Computed values

Mg2In4Te5 [P-6m2, No. 187] by r2SCAN+rVV10 => net magnetization 0.00 μ_B/atom